Simulation summary

Pt2 S2 Se5 Te1 Zr2 (#6) by MS0 (remark: doubtful: it includes the strain energy of another functional's geometry) → alloy formation enthalpy from the Pm parent compounds Zr2Pt2S3Se5 and Zr2Pt2Te3Se5 83.71 meV/atom
Pt2 S1 Se5 Te2 Zr2 (#6) by MACE-MPA-0 (machine-learned potential) (remark: doubtful: it includes the strain energy of another functional's geometry) → alloy formation enthalpy from the Pm parent compounds Zr2Pt2S3Se5 and Zr2Pt2Te3Se5 27.45 meV/atom